Calculated properties

The (010) surface of Ca2GaAl2 (C2/m) (4.5 Å film) was studied in DFT-HSE06, where its theoretical bandgap equals 0.00 eV.

The Iᵢ⁰ defect in LaK₂O₆I (Fm3̄m) (supercell size: 40 atoms, reference: pure elements) was studied in DFT-r2SCAN (remark: doubtful), where its ΔE_f equals 6.63 eV.

Within r²SCAN+D3(BJ), Nb₂PdSe₅S (Cm) is found to have a ρ of 6.133 g/cm^3, a mean distance to the closest neighbouring atom of 2.498 Å, an a-axis length of 12.50 Å, a unit-cell edge length b of 3.361 Å, a lattice parameter c of 10.37 Å and a lattice angle β of the conventional cell of 116.6 °.

Within HSE12s, the (100) W₃TiN₄ surface (Imm2) (t_film = 5.7 Å) (remark: doubtful: it includes the strain energy of another functional's geometry) is found to have a surface formation energy of 2.71 J m-2.

Within DFT-r2SCAN, the V_S⁰ defect (site 1 of 2) in Y₈SiSe₃S₄ (R3̄m) (supercell of 32 atoms) is found to have an electronic density of states near the Fermi level (within about 0.4 eV) of 0.381 states/eV per atom.

ZnHg₂Te₃ (Cc) was studied in PET-OMAD-S (machine-learned potential), where its Hill-averaged shear modulus G_H equals 14.33 GPa, its Young's modulus (Voigt–Reuss–Hill average) equals 38.70 GPa, its Hill-averaged Poisson ratio equals 0.350, its v_L (polycrystal) equals 2.919 km s⁻¹, its transverse elastic wave velocity in the polycrystal equals 1.401 km s⁻¹ and its θ_D from elastic constants equals 147.4 K.

the (101̄0) In₃PAs₂ surface (P3̄m1) (t_film = 3.4 Å) was studied in HISS (remark: doubtful), where its electronic density of states near the Fermi level (within about 0.2 eV) equals 0.423 states/eV per atom.

SnC₇ (P4̄3m) was studied in r²SCAN+rVV10 (remark: doubtful: it includes the strain energy of another functional's geometry), where its enthalpy of mixing ΔH_mix with respect to pure Fd3̄m tin and Fd3̄m carbon equals 1338 meV atom⁻¹.

Ti substituting for Y (next to 3 Ca, 12 Mg and 1 Y) in CaMg8Y3 (P3m1) (1 in 9) was studied in DFT-HSE06, where its electronic density of states near the Fermi level (within about 0.4 eV) equals 0.710 states/eV per atom, its spin polarization near the Fermi level equals 0.97 % and its highest spin magnetic moment among all atomic sites equals 2.244 μ_B.

Within r²SCAN+SOC, the (10-10) surface of Zr3Rh2PdAl3 (P-62m) (6.2 Å film) is found to have a theoretical bandgap of 0.00 eV.

Within SCAN+rVV10, Ru₂Ti₅C₃ (R3̄m) is found to have an electronic density of states near the Fermi level (within about 0.4 eV) of 0.524 states/eV per atom.

A (110)-oriented film of Ti₆C₅ (thickness ≈ 9 Å) was studied in DFT-PBEsol, where its work function Φ equals 2.78 eV.

Within DFT-PBEsol, the (112̄0) Cu₂YMg₂Ge₂ surface (R3̄m) (t_film = 6.3 Å) (remark: doubtful: the cells may differ in a second way, such as a distortion that only some of them made, so their differences needn't come from the stated change) is found to have a surface formation energy of 1.23 J m-2.

Within PBEsol+DMFT, LuFe2Si2 (I4/mmm) is found to have a largest local d moment surviving at long times in the paramagnet of 0.360 μ_B, a largest instantaneous d-electron local moment of 1.698 μ_B and a mass enhancement m*/m of 1.435.

Within DFT-PBEsol, the (112̄0) PdEuP surface (P6₃/mmc) (t_film = 8.2 Å) is found to have a work function Φ of 3.93 eV.

The Lu_Ta defect in TaLaBa₂O₆ (R3̄) (1/4 substitution) was studied in DFT-HSE06 (remark: doubtful), where its total spin moment per cell equals 1.999 μ_B.

Within vdW-DF2, FeNaO₆I (P312) (remark: doubtful: the gap is so narrow that the bands may be crossed or inverted) is found to have a theoretical bandgap of 0.12 eV.

Ga₂AuPdSr (Cmme) was studied in DFT-r2SCAN, where its a-axis length equals 6.270 Å, its unit-cell edge length b equals 6.271 Å and its lattice parameter c equals 10.51 Å.

the (010) TaMg₂N₃ surface (C2/m) (t_film = 4.6 Å) was studied in optPBE-vdW, where its work function Φ equals 4.85 eV.

The V_Si⁰ defect (site 7 of 8) in GeSi₄C₂ (Cm) (supercell size: 42 atoms, reference: pure elements) was studied in DFT-r2SCAN, where its ΔE_f equals 2.05 eV.

MoTa₈ (I4/mmm) was studied in PET-MAD-S 1.6 (machine-learned potential) (remark: without LO-TO splitting), where its ω_max(Γ) equals 178 cm^-1.

The Zn_Cu defect in Cu₂BeSiTe₄ (I4̄2m) (1/8 substitution) was studied in DFT-r2SCAN, where its substitutional energy equals 0.15 eV.

the (010) Sc₆SeS₅ surface (C2/m) (t_film = 11.0 Å) was studied in r²SCAN+SOC, where its work function Φ equals 2.77 eV.

Within DFT-HSE06, the Cd_Mo defect in Al₅Mo (R3̄c) (1/8 substitution) is found to have a substitutional energy of 3.77 eV.